Co₅Cu₇ in #65 / PBEsol / longitudinal speed of sound in a polycrystal 5.659 km/s / transverse speed of sound in a polycrystal 2.913 km/s / elastic Debye temperature 437.7 K
Ru₂VZn in #225 / MACE-MPA-0 (machine-learned potential) / longitudinal speed of sound in a polycrystal 6.035 km/s / transverse speed of sound in a polycrystal 3.071 km/s / elastic Debye temperature 428.8 K
Na4IrS4 in C2/m / PBEsol (remark: not the ground state) / longitudinal speed of sound in a polycrystal 3.329 km/s / transverse speed of sound in a polycrystal 1.658 km/s / elastic Debye temperature 199.0 K
Cu3SbTe4 in P-43m / MACE-MPA-0 (machine-learned potential) / longitudinal speed of sound in a polycrystal 3.198 km/s / transverse speed of sound in a polycrystal 1.415 km/s / elastic Debye temperature 154.9 K
Hf4BC3 in Pm-3m / SevenNet-0 (machine-learned potential) / longitudinal speed of sound in a polycrystal 5.938 km/s / transverse speed of sound in a polycrystal 3.416 km/s / elastic Debye temperature 480.8 K
Ni₇Rh₂ in #69 / r2SCAN / longitudinal speed of sound in a polycrystal 6.081 km/s / transverse speed of sound in a polycrystal 3.299 km/s / elastic Debye temperature 486.8 K
IrTa₇ in #200 / SevenNet-0 (machine-learned potential) / longitudinal speed of sound in a polycrystal 4.165 km/s / transverse speed of sound in a polycrystal 1.795 km/s / elastic Debye temperature 230.0 K
BaMoSe3 in Pm-3m / PET-MAD-S 1.6 (machine-learned potential) / longitudinal speed of sound in a polycrystal 4.031 km/s / transverse speed of sound in a polycrystal 2.074 km/s / elastic Debye temperature 235.4 K
Fe₂Ru₅Si in #55 / PBEsol (remark: not the ground state) / longitudinal speed of sound in a polycrystal 6.490 km/s / transverse speed of sound in a polycrystal 3.536 km/s / elastic Debye temperature 505.1 K
Ba2RuCoO6 in Fm-3m / MACE-MPA-0 (machine-learned potential) / longitudinal speed of sound in a polycrystal 5.075 km/s / transverse speed of sound in a polycrystal 2.401 km/s / elastic Debye temperature 337.7 K
Ru3Co3Ni2 in Immm / PBEsol / longitudinal speed of sound in a polycrystal 6.552 km/s / transverse speed of sound in a polycrystal 3.651 km/s / elastic Debye temperature 537.0 K
GePd₇ in #225 / PET-OMat-S (machine-learned potential) / longitudinal speed of sound in a polycrystal 4.299 km/s / transverse speed of sound in a polycrystal 1.750 km/s / elastic Debye temperature 237.9 K
Ru₃Ti in #221 / PET-OMat-S (machine-learned potential) / longitudinal speed of sound in a polycrystal 5.808 km/s / transverse speed of sound in a polycrystal 3.017 km/s / elastic Debye temperature 414.4 K
Hg₃MnSe₄ in #215 / MACE-MPA-0 (machine-learned potential) / longitudinal speed of sound in a polycrystal 2.880 km/s / transverse speed of sound in a polycrystal 1.325 km/s / elastic Debye temperature 143.6 K
Mn₃Si in #223 / r2SCAN (remark: doubtful) / longitudinal speed of sound in a polycrystal 7.402 km/s / transverse speed of sound in a polycrystal 3.039 km/s / elastic Debye temperature 455.8 K
Li2Ti3TaO8 in P4332 / PET-OMat-S (machine-learned potential) / longitudinal speed of sound in a polycrystal 5.995 km/s / transverse speed of sound in a polycrystal 3.189 km/s / elastic Debye temperature 475.0 K
TiB12 in Fm-3m, on the lattice of HfB12 / PET-OMat-S (machine-learned potential) / longitudinal speed of sound in a polycrystal 12.33 km/s / transverse speed of sound in a polycrystal 7.857 km/s / elastic Debye temperature 1301 K
rock salt SSn / r2SCAN / longitudinal speed of sound in a polycrystal 4.474 km/s / transverse speed of sound in a polycrystal 2.543 km/s / elastic Debye temperature 289.6 K; vs observed: SSn (Pnma): longitudinal speed of sound = 3715 m/s (ultrasonic pulse echo), transverse speed of sound = 1701 m/s, or 1.701 km/s (ultrasonic pulse echo); SSn (phase not stated): Debye temperature = 270 K (80 K)
Co₅Ti in #216 / EAM (force field) / longitudinal speed of sound in a polycrystal 5.743 km/s / transverse speed of sound in a polycrystal 2.904 km/s / elastic Debye temperature 418.4 K
CrMn₅Ti₆ in #65 / PBEsol / longitudinal speed of sound in a polycrystal 6.210 km/s / transverse speed of sound in a polycrystal 3.087 km/s / elastic Debye temperature 440.1 K
HgNi₇ in #225 / MACE-MPA-0 (machine-learned potential) / longitudinal speed of sound in a polycrystal 5.199 km/s / transverse speed of sound in a polycrystal 2.756 km/s / elastic Debye temperature 399.4 K
FNSiSnSr₆ in #216 / PET-MAD-S 1.6 (machine-learned potential) / longitudinal speed of sound in a polycrystal 4.417 km/s / transverse speed of sound in a polycrystal 2.725 km/s / elastic Debye temperature 296.1 K
Cs2LiMnCl6 in Fm-3m / SevenNet-l3i5 (machine-learned potential) / longitudinal speed of sound in a polycrystal 3.396 km/s / transverse speed of sound in a polycrystal 1.779 km/s / elastic Debye temperature 197.2 K
CeInNi₂ in #225 / SevenNet-0 (machine-learned potential) / longitudinal speed of sound in a polycrystal 3.715 km/s / transverse speed of sound in a polycrystal 1.337 km/s / elastic Debye temperature 173.3 K
B2 AlRu in #221 / PET-OMAD-S (machine-learned potential) / longitudinal speed of sound in a polycrystal 6.453 km/s / transverse speed of sound in a polycrystal 3.499 km/s / elastic Debye temperature 492.4 K
Cu₄MgZr in #216 / PET-OMAD-S (machine-learned potential) / longitudinal speed of sound in a polycrystal 5.167 km/s / transverse speed of sound in a polycrystal 2.808 km/s / elastic Debye temperature 386.2 K
CrGaF6 in R-3 / PBEsol / longitudinal speed of sound in a polycrystal 4.828 km/s / transverse speed of sound in a polycrystal 3.230 km/s / elastic Debye temperature 463.2 K
Co₇Fe₂Pt₃ in #12 / PBEsol / longitudinal speed of sound in a polycrystal 5.453 km/s / transverse speed of sound in a polycrystal 2.945 km/s / elastic Debye temperature 428.9 K
BiCu₃S₄ in #215 / MACE-MPA-0 (machine-learned potential) / longitudinal speed of sound in a polycrystal 3.735 km/s / transverse speed of sound in a polycrystal 1.498 km/s / elastic Debye temperature 184.6 K
Cu3Au-type Pt₃V / SevenNet-0 (machine-learned potential) / longitudinal speed of sound in a polycrystal 4.390 km/s / transverse speed of sound in a polycrystal 1.860 km/s / elastic Debye temperature 253.3 K
VFeCoGe in P4mm / r2SCAN / longitudinal speed of sound in a polycrystal 5.583 km/s / transverse speed of sound in a polycrystal 3.065 km/s / elastic Debye temperature 444.1 K
FeIrZn₄ in #12 / PBEsol / longitudinal speed of sound in a polycrystal 4.850 km/s / transverse speed of sound in a polycrystal 2.520 km/s / elastic Debye temperature 356.7 K